Compound & System & Method & Result \\
\hline
homogeneous gas-phase protolytic reaction between In(CH3)2I and HI producing In(CH3)I2 and CH4 & - & ωB97X-D3(BJ) & In-I distance (new bond in the first product) 2.62 Å; In-I Mayer bond order (new bond in the first product) 1.06; Hirshfeld charge on the In in the first product 0.49 e; H-C distance (new bond in the second product) 1.10 Å; H-C Mayer bond order (new bond in the second product) 1.00 \\
activated complex through which HfI4 and In(CH3)3 exchange ligands in the gas phase to form Hf(CH3)I3 and In(CH3)2I & singlet path, step 1 of 2 & ωB97X-D3(BJ) & In-I distance (bond that the reaction forms) 3.09 Å; In-I Mayer bond order (bond that the reaction forms) 0.23 \\